DFT results

We ran r2SCAN+rVV10 on a (110) slab of Ruddlesden-Popper Ca₃Ti₂O₇ and found that its γ_surf is 1.29 J/m2.